Relaxed structures from a DFT study of a neutral P atom on C's site in clean diamond(001)-2×1

They can include metastable forms and reference structures, such as a clean host or a free molecule. Learned potentials proposed many of the starting structures, and made any amorphous part.

A slab (C223H16P, net moment 1 μB), relaxed in r2SCAN+rVV10 with the first 48 atoms held:
240
Lattice="10.0618 0 0 0 10.0618 0 0 0 25" pbc="T T F"
H 1.184 0 6
H 3.847 0 6
H 6.215 0 6
H 8.878 0 6
H 1.184 2.515 6
H 3.847 2.515 6
H 6.215 2.515 6
H 8.878 2.515 6
H 1.184 5.031 6
H 3.847 5.031 6
H 6.215 5.031 6
H 8.878 5.031 6
H 1.184 7.546 6
H 3.847 7.546 6
H 6.215 7.546 6
H 8.878 7.546 6
C 0.8 0 7.01
C 4.231 0 7.01
C 5.831 0 7.01
C 9.262 0 7.01
C 0.8 2.515 7.01
C 4.231 2.515 7.01
C 5.831 2.515 7.01
C 9.262 2.515 7.01
C 0.8 5.031 7.01
C 4.231 5.031 7.01
C 5.831 5.031 7.01
C 9.262 5.031 7.01
C 0.8 7.546 7.01
C 4.231 7.546 7.01
C 5.831 7.546 7.01
C 9.262 7.546 7.01
C 1.258 1.258 7.785
C 3.773 1.258 7.785
C 6.289 1.258 7.785
C 8.804 1.258 7.785
C 1.258 3.773 7.785
C 3.773 3.773 7.785
C 6.289 3.773 7.785
C 8.804 3.773 7.785
C 1.258 6.289 7.785
C 3.773 6.289 7.785
C 6.289 6.289 7.785
C 8.804 6.289 7.785
C 1.258 8.804 7.785
C 3.773 8.804 7.785
C 6.289 8.804 7.785
C 8.804 8.804 7.785
C 2.516 1.258 8.624
C 7.546 1.258 8.624
C 2.516 3.773 8.624
C 7.546 3.773 8.624
C 2.516 6.289 8.624
C 7.546 6.289 8.624
C 2.516 8.804 8.624
C 7.546 8.804 8.624
C 0 1.258 8.781
C 5.031 1.258 8.781
C 0 3.773 8.781
C 5.031 3.773 8.781
C 0 6.289 8.781
C 5.031 6.289 8.781
C 0 8.804 8.781
C 5.031 8.804 8.781
C 2.516 0 9.547
C 7.546 0 9.547
C 2.516 2.516 9.547
C 7.546 2.516 9.547
C 2.516 5.031 9.547
C 7.546 5.031 9.547
C 2.516 7.546 9.547
C 7.546 7.546 9.547
C 0 0 9.633
C 5.031 0 9.633
C 0 2.516 9.633
C 5.031 2.516 9.633
C 0 5.031 9.633
C 5.031 5.031 9.633
C 0 7.546 9.633
C 5.031 7.546 9.633
C 1.269 0 10.481
C 3.763 0 10.481
C 6.299 0 10.481
C 8.792 0 10.481
C 1.269 2.516 10.481
C 3.763 2.516 10.481
C 6.299 2.516 10.481
C 8.793 2.516 10.481
C 1.269 5.031 10.481
C 3.763 5.031 10.481
C 6.299 5.031 10.481
C 8.793 5.031 10.481
C 1.269 7.546 10.481
C 3.763 7.546 10.481
C 6.299 7.546 10.481
C 8.792 7.546 10.481
C 1.271 1.258 11.37
C 3.761 1.258 11.37
C 6.301 1.258 11.37
C 8.791 1.258 11.37
C 1.271 3.773 11.37
C 3.761 3.773 11.371
C 6.3 3.773 11.371
C 8.791 3.773 11.37
C 1.271 6.288 11.37
C 3.761 6.288 11.37
C 6.301 6.288 11.37
C 8.791 6.288 11.37
C 1.271 8.804 11.369
C 3.762 8.804 11.37
C 6.3 8.804 11.37
C 8.791 8.804 11.369
C 0 1.258 12.258
C 2.517 1.259 12.26
C 5.031 1.259 12.261
C 7.545 1.259 12.26
C 0 3.773 12.258
C 2.517 3.773 12.261
C 5.031 3.773 12.261
C 7.545 3.773 12.261
C 0 6.288 12.258
C 2.517 6.288 12.26
C 5.031 6.288 12.261
C 7.545 6.288 12.26
C 0 8.804 12.257
C 2.517 8.804 12.26
C 5.031 8.804 12.26
C 7.545 8.804 12.26
C 2.517 0.001 13.142
C 7.545 0.002 13.142
C 2.517 2.516 13.144
C 7.545 2.516 13.144
C 2.517 5.03 13.144
C 7.545 5.03 13.144
C 2.517 7.545 13.142
C 7.545 7.545 13.142
C 0 0 13.151
C 5.031 0.001 13.156
C 0 2.516 13.153
C 5.031 2.516 13.158
C 0 5.031 13.153
C 5.031 5.03 13.158
C 0 7.547 13.151
C 5.031 7.545 13.156
C 1.277 -0.001 14.034
C 3.755 0.002 14.04
C 6.307 0.003 14.04
C 8.784 0 14.035
C 1.279 2.515 14.038
C 3.754 2.517 14.044
C 6.307 2.517 14.044
C 8.784 2.515 14.036
C 1.279 5.031 14.038
C 3.754 5.029 14.044
C 6.307 5.029 14.044
C 8.784 5.031 14.036
C 1.277 7.547 14.034
C 3.755 7.544 14.04
C 6.307 7.544 14.04
C 8.784 7.546 14.035
C 1.277 1.255 14.922
C 3.755 1.262 14.935
C 6.307 1.263 14.935
C 8.784 1.257 14.923
C 1.28 3.773 14.927
C 3.753 3.773 14.937
C 6.306 3.773 14.937
C 8.784 3.773 14.924
C 1.277 6.292 14.922
C 3.755 6.285 14.935
C 6.307 6.283 14.935
C 8.784 6.29 14.923
C 1.278 8.804 14.922
C 3.753 8.804 14.924
C 6.311 8.804 14.923
C 8.784 8.804 14.923
C 0 1.256 15.741
C 0 3.773 15.742
C 0 6.29 15.741
C 0 8.804 15.742
C 5.033 8.804 15.736
C 5.032 1.269 15.766
C 5.028 3.773 15.768
C 5.032 6.277 15.766
C 2.51 1.252 15.89
C 7.549 1.257 15.892
C 2.517 3.773 15.9
C 7.549 3.773 15.894
C 2.51 6.294 15.89
C 7.549 6.289 15.892
C 2.513 8.804 15.891
C 7.549 8.804 15.892
C 0 -0.001 16.579
C 0 2.514 16.578
C 5.023 2.546 16.63
C 0 5.032 16.578
C 5.023 5 16.63
C 0 7.547 16.579
C 5.036 7.552 16.576
C 5.036 10.057 16.576
C 2.508 2.5 16.831
C 7.553 2.51 16.828
C 2.508 5.047 16.831
C 7.553 5.036 16.828
C 7.549 7.548 16.834
C 2.515 7.552 16.833
C 2.515 10.057 16.833
C 7.549 10.061 16.834
C 8.894 -0.001 17.637
C 1.165 2.512 17.633
C 3.837 2.465 17.639
C 8.894 2.514 17.634
C 1.165 5.034 17.633
C 8.894 5.032 17.634
C 3.837 5.082 17.639
C 1.169 7.548 17.637
C 8.894 7.547 17.637
C 3.866 7.566 17.629
C 6.205 7.55 17.632
C 3.866 10.043 17.629
C 1.169 10.06 17.637
C 6.205 10.058 17.632
C 6.221 2.528 17.653
C 6.221 5.018 17.653
C 4.338 1.224 18.293
C 0.698 1.257 18.322
C 5.733 1.251 18.315
C 9.363 1.257 18.32
C 0.701 3.773 18.319
C 9.361 3.773 18.318
C 0.698 6.29 18.321
C 4.338 6.322 18.293
C 5.733 6.296 18.315
C 9.363 6.289 18.32
C 0.699 8.804 18.322
C 4.335 8.804 18.32
C 5.739 8.804 18.325
C 9.363 8.804 18.322
C 5.942 3.773 18.428
P 4.116 3.773 18.91

A slab (C223H16P, net moment 1 μB), relaxed in r2SCAN+rVV10 with the first 48 atoms held:
240
Lattice="10.0618 0 0 0 10.0618 0 0 0 25" pbc="T T F"
H 1.184 0 6
H 3.847 0 6
H 6.215 0 6
H 8.878 0 6
H 1.184 2.515 6
H 3.847 2.515 6
H 6.215 2.515 6
H 8.878 2.515 6
H 1.184 5.031 6
H 3.847 5.031 6
H 6.215 5.031 6
H 8.878 5.031 6
H 1.184 7.546 6
H 3.847 7.546 6
H 6.215 7.546 6
H 8.878 7.546 6
C 0.8 0 7.01
C 4.231 0 7.01
C 5.831 0 7.01
C 9.262 0 7.01
C 0.8 2.515 7.01
C 4.231 2.515 7.01
C 5.831 2.515 7.01
C 9.262 2.515 7.01
C 0.8 5.031 7.01
C 4.231 5.031 7.01
C 5.831 5.031 7.01
C 9.262 5.031 7.01
C 0.8 7.546 7.01
C 4.231 7.546 7.01
C 5.831 7.546 7.01
C 9.262 7.546 7.01
C 1.258 1.258 7.785
C 3.773 1.258 7.785
C 6.289 1.258 7.785
C 8.804 1.258 7.785
C 1.258 3.773 7.785
C 3.773 3.773 7.785
C 6.289 3.773 7.785
C 8.804 3.773 7.785
C 1.258 6.289 7.785
C 3.773 6.289 7.785
C 6.289 6.289 7.785
C 8.804 6.289 7.785
C 1.258 8.804 7.785
C 3.773 8.804 7.785
C 6.289 8.804 7.785
C 8.804 8.804 7.785
C 2.516 1.258 8.624
C 7.546 1.258 8.624
C 2.516 3.773 8.624
C 7.546 3.773 8.624
C 2.516 6.289 8.624
C 7.546 6.289 8.624
C 2.516 8.804 8.624
C 7.546 8.804 8.624
C 0 1.258 8.781
C 5.031 1.258 8.781
C 0 3.773 8.781
C 5.031 3.773 8.781
C 0 6.289 8.781
C 5.031 6.289 8.781
C 0 8.804 8.781
C 5.031 8.804 8.781
C 2.516 0 9.547
C 7.546 0 9.546
C 2.516 2.516 9.547
C 7.546 2.515 9.546
C 2.516 5.031 9.547
C 7.546 5.031 9.546
C 2.516 7.546 9.547
C 7.546 7.546 9.546
C 0 0 9.633
C 5.03 0 9.633
C 0 2.516 9.633
C 5.03 2.515 9.633
C 0 5.031 9.633
C 5.03 5.031 9.633
C 0.001 7.546 9.633
C 5.03 7.546 9.633
C 1.27 0 10.481
C 3.762 0 10.482
C 6.299 0 10.481
C 8.793 0 10.48
C 1.269 2.516 10.481
C 3.762 2.516 10.482
C 6.299 2.516 10.481
C 8.793 2.516 10.48
C 1.27 5.031 10.481
C 3.762 5.031 10.482
C 6.299 5.031 10.481
C 8.793 5.031 10.48
C 1.27 7.546 10.481
C 3.762 7.546 10.482
C 6.299 7.546 10.481
C 8.793 7.546 10.48
C 1.271 1.258 11.37
C 3.761 1.258 11.371
C 6.3 1.258 11.37
C 8.792 1.258 11.369
C 1.271 3.773 11.371
C 3.761 3.773 11.372
C 6.3 3.773 11.37
C 8.792 3.773 11.369
C 1.271 6.288 11.37
C 3.761 6.288 11.371
C 6.3 6.288 11.37
C 8.792 6.289 11.368
C 1.271 8.804 11.37
C 3.761 8.804 11.371
C 6.3 8.804 11.369
C 8.792 8.804 11.368
C 0 1.258 12.258
C 2.516 1.258 12.262
C 5.03 1.258 12.261
C 7.546 1.258 12.258
C 0 3.773 12.258
C 2.516 3.773 12.263
C 5.03 3.773 12.262
C 7.546 3.773 12.258
C 0.001 6.289 12.258
C 2.517 6.288 12.262
C 5.03 6.288 12.261
C 7.546 6.289 12.257
C 0.001 8.804 12.258
C 2.517 8.805 12.262
C 5.03 8.805 12.261
C 7.546 8.804 12.257
C 2.516 0.002 13.146
C 7.546 0 13.138
C 2.516 2.516 13.147
C 7.545 2.516 13.141
C 2.516 5.029 13.146
C 7.546 5.031 13.139
C 2.518 7.546 13.145
C 7.547 7.546 13.139
C 0 -0.001 13.152
C 5.03 0.002 13.157
C 5.03 2.516 13.159
C 10.061 2.516 13.154
C -0.001 5.032 13.153
C 5.03 5.029 13.158
C 0.002 7.546 13.153
C 5.031 7.546 13.156
C 3.753 0.003 14.046
C 6.31 0 14.036
C 1.276 2.516 14.04
C 3.752 2.516 14.049
C 6.308 2.516 14.041
C 8.782 2.516 14.035
C 1.276 5.033 14.038
C 3.753 5.028 14.048
C 6.31 5.031 14.037
C 8.783 5.032 14.034
C 1.281 7.546 14.04
C 3.755 7.546 14.043
C 6.31 7.545 14.035
C 8.787 7.546 14.033
C 1.276 10.06 14.038
C 8.783 10.061 14.033
C 1.27 1.253 14.926
C 3.752 1.264 14.943
C 6.31 1.255 14.928
C 8.779 1.256 14.921
C 1.27 3.779 14.926
C 3.753 3.768 14.944
C 6.31 3.776 14.929
C 8.778 3.775 14.922
C 1.281 6.289 14.93
C 3.756 6.285 14.934
C 6.312 6.287 14.924
C 8.786 6.289 14.921
C 1.281 8.805 14.929
C 3.755 8.806 14.931
C 6.313 8.804 14.921
C 8.787 8.803 14.92
C 10.05 1.255 15.741
C 10.05 3.776 15.741
C 0.002 6.289 15.744
C 5.038 6.282 15.749
C 0.002 8.803 15.743
C 5.038 8.807 15.742
C 5.04 1.259 15.762
C 5.042 3.773 15.763
C 2.5 1.25 15.903
C 7.545 1.256 15.892
C 2.499 3.784 15.902
C 7.544 3.776 15.894
C 2.519 6.289 15.905
C 7.552 6.29 15.886
C 2.519 8.805 15.904
C 7.553 8.801 15.883
C 5.036 0 16.59
C 5.066 2.517 16.601
C 10.024 2.516 16.575
C 5.037 5.025 16.606
C 10.059 5.033 16.582
C 0.003 7.546 16.582
C 5.043 7.546 16.569
C 10.059 10.06 16.58
C 2.393 2.517 16.821
C 7.542 2.515 16.841
C 7.55 5.038 16.826
C 2.521 7.547 16.843
C 7.554 7.546 16.824
C 7.553 10.054 16.821
C 2.522 5.035 16.859
C 2.52 10.06 16.858
C 1.162 0.001 17.649
C 1.091 2.517 17.615
C 8.868 2.517 17.633
C 1.163 5.03 17.649
C 6.222 5.034 17.637
C 8.886 5.037 17.632
C 1.17 7.547 17.645
C 3.878 7.548 17.63
C 6.215 7.545 17.618
C 8.893 7.546 17.633
C 6.225 10.05 17.624
C 8.887 10.056 17.631
C 6.227 2.521 17.689
C 3.896 5.063 17.667
C 3.897 10.027 17.659
P 3.823 2.547 17.887
C 5.787 1.218 18.344
C 0.669 1.259 18.322
C 9.338 1.254 18.316
C 0.67 3.773 18.324
C 9.337 3.778 18.318
C 0.693 6.289 18.329
C 4.354 6.32 18.309
C 5.755 6.301 18.315
C 9.357 6.291 18.322
C 0.693 8.804 18.329
C 4.358 8.775 18.31
C 5.755 8.791 18.311
C 9.357 8.802 18.321
C 5.821 3.811 18.405
C 4.391 1.096 18.555
C 4.365 3.951 18.624

A slab (C223H16P, net moment 1 μB), relaxed in r2SCAN+rVV10 with the first 48 atoms held:
240
Lattice="10.0618 0 0 0 10.0618 0 0 0 25" pbc="T T F"
H 1.184 0 6
H 3.847 0 6
H 6.215 0 6
H 8.878 0 6
H 1.184 2.515 6
H 3.847 2.515 6
H 6.215 2.515 6
H 8.878 2.515 6
H 1.184 5.031 6
H 3.847 5.031 6
H 6.215 5.031 6
H 8.878 5.031 6
H 1.184 7.546 6
H 3.847 7.546 6
H 6.215 7.546 6
H 8.878 7.546 6
C 0.8 0 7.01
C 4.231 0 7.01
C 5.831 0 7.01
C 9.262 0 7.01
C 0.8 2.515 7.01
C 4.231 2.515 7.01
C 5.831 2.515 7.01
C 9.262 2.515 7.01
C 0.8 5.031 7.01
C 4.231 5.031 7.01
C 5.831 5.031 7.01
C 9.262 5.031 7.01
C 0.8 7.546 7.01
C 4.231 7.546 7.01
C 5.831 7.546 7.01
C 9.262 7.546 7.01
C 1.258 1.258 7.785
C 3.773 1.258 7.785
C 6.289 1.258 7.785
C 8.804 1.258 7.785
C 1.258 3.773 7.785
C 3.773 3.773 7.785
C 6.289 3.773 7.785
C 8.804 3.773 7.785
C 1.258 6.289 7.785
C 3.773 6.289 7.785
C 6.289 6.289 7.785
C 8.804 6.289 7.785
C 1.258 8.804 7.785
C 3.773 8.804 7.785
C 6.289 8.804 7.785
C 8.804 8.804 7.785
C 2.515 1.258 8.624
C 7.546 1.258 8.624
C 2.515 3.773 8.624
C 7.546 3.773 8.624
C 2.515 6.289 8.624
C 7.546 6.289 8.623
C 2.515 8.804 8.624
C 7.546 8.804 8.623
C 0 1.258 8.781
C 5.031 1.258 8.781
C 0 3.773 8.781
C 5.031 3.773 8.781
C 0 6.289 8.781
C 5.031 6.289 8.781
C 0 8.804 8.781
C 5.031 8.804 8.781
C 2.515 0 9.547
C 7.546 0 9.547
C 2.515 2.515 9.547
C 7.546 2.515 9.547
C 2.515 5.031 9.547
C 7.546 5.031 9.547
C 2.515 7.546 9.546
C 7.546 7.546 9.546
C 0 0 9.633
C 5.031 0 9.633
C 0 2.515 9.633
C 5.031 2.515 9.633
C 0 5.031 9.633
C 5.031 5.031 9.633
C 0 7.546 9.632
C 5.031 7.546 9.632
C 1.269 0 10.481
C 3.762 0 10.481
C 6.299 0 10.481
C 8.793 0 10.481
C 1.269 2.515 10.481
C 3.762 2.515 10.481
C 6.299 2.515 10.481
C 8.793 2.515 10.481
C 1.269 5.031 10.481
C 3.762 5.031 10.481
C 6.299 5.031 10.481
C 8.793 5.031 10.481
C 1.269 7.546 10.48
C 3.762 7.546 10.48
C 6.3 7.546 10.48
C 8.793 7.546 10.48
C 1.27 1.258 11.371
C 3.761 1.258 11.371
C 6.301 1.258 11.37
C 8.792 1.258 11.37
C 1.27 3.773 11.371
C 3.761 3.773 11.371
C 6.301 3.773 11.37
C 8.792 3.773 11.37
C 1.27 6.289 11.37
C 3.761 6.289 11.37
C 6.301 6.289 11.369
C 8.791 6.289 11.369
C 1.27 8.804 11.37
C 3.761 8.804 11.37
C 6.301 8.804 11.369
C 8.791 8.804 11.369
C 0.001 1.257 12.26
C 2.515 1.257 12.262
C 5.03 1.257 12.26
C 7.546 1.258 12.261
C 0.001 3.774 12.26
C 2.515 3.774 12.262
C 5.03 3.774 12.26
C 7.546 3.773 12.261
C 0 6.29 12.257
C 2.515 6.29 12.261
C 5.031 6.29 12.257
C 7.546 6.289 12.259
C 0 8.803 12.257
C 2.515 8.803 12.261
C 5.031 8.803 12.257
C 7.546 8.804 12.259
C 7.546 0.001 13.143
C 2.515 2.515 13.147
C 7.546 2.515 13.145
C 2.516 5.032 13.144
C 7.546 5.03 13.143
C 2.515 7.546 13.146
C 7.546 7.546 13.141
C 2.515 10.06 13.144
C 0 2.515 13.157
C 5.031 2.515 13.157
C 5.033 5.035 13.152
C 10.06 5.035 13.152
C 0.001 7.546 13.155
C 5.03 7.546 13.155
C 5.033 10.058 13.152
C 10.06 10.058 13.152
C 6.307 -0.001 14.038
C 8.785 -0.001 14.038
C 1.279 2.515 14.044
C 3.752 2.515 14.044
C 6.307 2.515 14.041
C 8.786 2.515 14.041
C 1.271 5.039 14.036
C 3.76 5.039 14.036
C 6.307 5.032 14.038
C 8.786 5.032 14.038
C 1.279 7.546 14.044
C 3.752 7.546 14.044
C 6.307 7.546 14.035
C 8.786 7.546 14.035
C 1.271 10.054 14.036
C 3.76 10.054 14.036
C 1.265 1.242 14.923
C 3.766 1.242 14.923
C 6.309 1.258 14.93
C 8.784 1.258 14.93
C 1.265 3.789 14.923
C 3.766 3.789 14.923
C 6.309 3.773 14.929
C 8.784 3.773 14.93
C 1.277 6.291 14.936
C 3.754 6.291 14.936
C 6.308 6.29 14.923
C 8.785 6.29 14.923
C 1.277 8.801 14.936
C 3.754 8.801 14.936
C 6.308 8.803 14.923
C 8.784 8.803 14.923
C 5.033 6.288 15.749
C 10.061 6.288 15.75
C 5.032 8.804 15.75
C 10.06 8.804 15.749
C 5.036 1.256 15.764
C 10.056 1.256 15.765
C 5.036 3.775 15.764
C 10.057 3.775 15.764
C 2.515 1.163 15.857
C 7.546 1.254 15.889
C 7.546 3.776 15.889
C 2.516 3.868 15.857
C 2.516 6.303 15.92
C 7.547 6.293 15.881
C 2.515 8.79 15.92
C 7.546 8.8 15.881
C 5.065 2.516 16.621
C 10.027 2.515 16.622
C 5.041 5.034 16.596
C 10.053 5.033 16.596
C 5.036 7.546 16.585
C 10.057 7.547 16.584
C 5.04 10.06 16.596
C 10.052 10.06 16.596
C 7.546 2.515 16.825
C 7.547 5.045 16.817
C 7.547 7.546 16.823
C 7.546 10.047 16.818
C 2.516 5.062 16.874
C 2.515 7.546 16.86
C 2.515 10.031 16.874
P 2.515 2.515 16.966
C 6.247 2.515 17.65
C 6.227 5.044 17.628
C 8.867 5.043 17.627
C 6.211 7.546 17.628
C 8.882 7.547 17.628
C 6.226 10.05 17.627
C 8.866 10.049 17.628
C 1.13 0.001 17.674
C 3.899 0 17.676
C 8.845 2.516 17.65
C 1.132 5.031 17.676
C 3.901 5.031 17.674
C 1.153 7.546 17.654
C 3.878 7.547 17.654
C 1.014 2.514 17.809
C 4.017 2.516 17.808
C 5.819 1.235 18.346
C 9.273 1.235 18.346
C 5.819 3.796 18.344
C 9.274 3.796 18.346
C 0.669 6.295 18.339
C 4.363 6.295 18.337
C 5.757 6.296 18.322
C 9.339 6.296 18.318
C 0.668 8.798 18.337
C 4.362 8.797 18.339
C 5.754 8.797 18.319
C 9.336 8.797 18.322
C 0.6 1.228 18.431
C 4.431 1.229 18.429
C 0.6 3.802 18.43
C 4.432 3.803 18.429

A slab (C223H16P, net moment 1 μB), relaxed in r2SCAN+rVV10 with the first 48 atoms held:
240
Lattice="10.0618 0 0 0 10.0618 0 0 0 25" pbc="T T F"
H 1.184 0 6
H 3.847 0 6
H 6.215 0 6
H 8.878 0 6
H 1.184 2.515 6
H 3.847 2.515 6
H 6.215 2.515 6
H 8.878 2.515 6
H 1.184 5.031 6
H 3.847 5.031 6
H 6.215 5.031 6
H 8.878 5.031 6
H 1.184 7.546 6
H 3.847 7.546 6
H 6.215 7.546 6
H 8.878 7.546 6
C 0.8 0 7.01
C 4.231 0 7.01
C 5.831 0 7.01
C 9.262 0 7.01
C 0.8 2.515 7.01
C 4.231 2.515 7.01
C 5.831 2.515 7.01
C 9.262 2.515 7.01
C 0.8 5.031 7.01
C 4.231 5.031 7.01
C 5.831 5.031 7.01
C 9.262 5.031 7.01
C 0.8 7.546 7.01
C 4.231 7.546 7.01
C 5.831 7.546 7.01
C 9.262 7.546 7.01
C 1.258 1.258 7.785
C 3.773 1.258 7.785
C 6.289 1.258 7.785
C 8.804 1.258 7.785
C 1.258 3.773 7.785
C 3.773 3.773 7.785
C 6.289 3.773 7.785
C 8.804 3.773 7.785
C 1.258 6.289 7.785
C 3.773 6.289 7.785
C 6.289 6.289 7.785
C 8.804 6.289 7.785
C 1.258 8.804 7.785
C 3.773 8.804 7.785
C 6.289 8.804 7.785
C 8.804 8.804 7.785
C 2.515 1.258 8.624
C 7.546 1.258 8.624
C 2.515 3.773 8.624
C 7.546 3.773 8.624
C 2.515 6.289 8.624
C 7.546 6.289 8.624
C 2.515 8.804 8.624
C 7.546 8.804 8.624
C 0 1.258 8.781
C 5.031 1.258 8.782
C 0 3.773 8.781
C 5.031 3.773 8.782
C 0 6.288 8.781
C 5.031 6.289 8.781
C 0 8.804 8.781
C 5.031 8.804 8.781
C 2.515 0 9.547
C 7.547 0 9.547
C 2.515 2.515 9.547
C 7.546 2.515 9.547
C 2.515 5.031 9.547
C 7.547 5.031 9.547
C 2.515 7.546 9.546
C 7.547 7.546 9.546
C 0 0.001 9.633
C 5.031 0 9.633
C 0 2.515 9.633
C 5.031 2.515 9.633
C 0 5.03 9.633
C 5.031 5.031 9.633
C 0 7.546 9.631
C 5.031 7.546 9.632
C 1.268 0 10.481
C 3.762 0 10.481
C 6.3 0 10.481
C 8.794 0 10.481
C 1.268 2.515 10.481
C 3.762 2.515 10.482
C 6.3 2.515 10.482
C 8.793 2.515 10.481
C 1.268 5.031 10.481
C 3.762 5.031 10.481
C 6.3 5.031 10.481
C 8.794 5.031 10.481
C 1.268 7.546 10.479
C 3.762 7.546 10.48
C 6.3 7.546 10.48
C 8.794 7.546 10.479
C 1.27 1.258 11.371
C 3.761 1.258 11.371
C 6.301 1.258 11.371
C 8.792 1.258 11.371
C 1.27 3.773 11.371
C 3.761 3.773 11.371
C 6.301 3.773 11.371
C 8.792 3.773 11.371
C 1.269 6.289 11.368
C 3.76 6.289 11.369
C 6.302 6.289 11.369
C 8.793 6.289 11.368
C 1.269 8.804 11.368
C 3.76 8.804 11.369
C 6.302 8.804 11.369
C 8.793 8.804 11.368
C 0 1.258 12.262
C 2.515 1.257 12.261
C 5.031 1.257 12.262
C 7.547 1.258 12.261
C 0 3.773 12.262
C 2.515 3.773 12.261
C 5.031 3.773 12.262
C 7.547 3.773 12.261
C 0 6.289 12.26
C 2.513 6.29 12.257
C 5.031 6.289 12.258
C 7.549 6.29 12.257
C 0 8.804 12.26
C 2.513 8.803 12.257
C 5.031 8.804 12.258
C 7.549 8.803 12.257
C 2.515 2.515 13.147
C 7.547 2.515 13.147
C 2.511 5.034 13.14
C 7.55 5.034 13.14
C 2.513 7.546 13.14
C 7.549 7.546 13.14
C 2.512 10.058 13.14
C 7.55 10.058 13.14
C 0 0 13.157
C 0 2.515 13.16
C 5.031 2.515 13.16
C 0 5.031 13.157
C 5.031 5.032 13.155
C 0 7.546 13.155
C 5.031 7.546 13.154
C 5.031 10.061 13.155
C 1.279 2.515 14.045
C 3.754 2.515 14.045
C 6.308 2.515 14.045
C 8.783 2.515 14.045
C 1.278 5.032 14.041
C 3.744 5.039 14.033
C 6.318 5.039 14.033
C 8.784 5.032 14.041
C 1.277 7.546 14.039
C 3.749 7.546 14.035
C 6.313 7.546 14.035
C 8.785 7.546 14.039
C 1.278 10.061 14.041
C 3.744 10.054 14.033
C 6.318 10.054 14.033
C 8.784 10.061 14.041
C 3.741 1.244 14.925
C 6.321 1.244 14.925
C 1.278 1.257 14.934
C 8.784 1.257 14.934
C 1.277 3.774 14.934
C 3.74 3.787 14.925
C 6.321 3.787 14.925
C 8.784 3.774 14.934
C 1.278 6.29 14.93
C 3.749 6.295 14.926
C 6.313 6.295 14.926
C 8.784 6.29 14.93
C 1.278 8.803 14.93
C 3.749 8.798 14.926
C 6.313 8.798 14.926
C 8.784 8.803 14.93
C 5.031 1.155 15.713
C 5.03 3.876 15.713
C 0 6.289 15.748
C 5.03 6.31 15.743
C 0 8.803 15.748
C 5.031 8.783 15.743
C 0 1.256 15.75
C 0 3.775 15.75
C 2.509 1.253 15.914
C 7.553 1.253 15.915
C 2.509 3.778 15.915
C 7.553 3.778 15.914
C 2.514 6.291 15.899
C 7.548 6.291 15.899
C 2.514 8.801 15.899
C 7.548 8.802 15.899
C 0 2.515 16.587
C 0 5.033 16.588
C 5.03 5.083 16.586
C 0 7.546 16.587
C 5.031 7.546 16.576
C 5.032 10.01 16.586
C 0 10.06 16.588
P 5.031 2.515 16.758
C 2.517 5.037 16.847
C 7.544 5.037 16.846
C 2.515 7.546 16.841
C 7.546 7.546 16.841
C 2.518 10.055 16.846
C 7.545 10.055 16.847
C 2.472 2.515 16.88
C 7.59 2.516 16.88
C 1.142 2.516 17.638
C 8.92 2.515 17.638
C 1.169 5.034 17.647
C 3.868 5.041 17.642
C 6.192 5.041 17.639
C 8.892 5.034 17.647
C 1.169 7.546 17.644
C 3.865 7.546 17.636
C 6.197 7.547 17.636
C 8.893 7.546 17.644
C 1.17 10.059 17.648
C 3.87 10.052 17.639
C 6.194 10.052 17.642
C 8.893 10.059 17.647
C 3.71 2.514 17.835
C 6.352 2.517 17.835
C 0.696 1.254 18.33
C 9.366 1.254 18.33
C 0.695 3.777 18.33
C 9.366 3.777 18.33
C 0.699 6.29 18.331
C 4.333 6.3 18.328
C 5.727 6.299 18.326
C 9.362 6.29 18.331
C 0.699 8.802 18.331
C 4.335 8.793 18.326
C 5.729 8.793 18.328
C 9.363 8.802 18.331
C 4.311 1.224 18.4
C 5.753 1.225 18.401
C 4.309 3.806 18.401
C 5.751 3.807 18.4
